Formula & Space group & System & Functional & Valence band maximum below the vacuum level [eV] \\
\hline
InGaAlAs3 & P3m1 & (11-20) surface, 6.2 Å film & HSE06@PBE & 5.48 \\
ZnSiO$_{3}$(100) & C2/m & 14.9 Å slab & DFT (PBE) & 6.41 \\